Calculated properties

CaPtSi<sub>3</sub> [I4mm, tetragonal], element: Pt by r2SCAN → mean Pt 4f7/2 core-level shift due to screening 0.82 eV
Pm<sub>2</sub>Pt<sub>4</sub>P<sub>3</sub> [I-4m2, tetragonal] by r2SCAN → mean Pt 4f7/2 core-level shift due to screening 0.75 eV
ScPtBi [F-43m], element: Pt by r2SCAN → mean Pt 4f7/2 core-level shift due to screening 0.86 eV
ZrPtP [P-6m2, hexagonal], element: Pt by r2SCAN → mean Pt 4f7/2 core-level shift due to screening 0.75 eV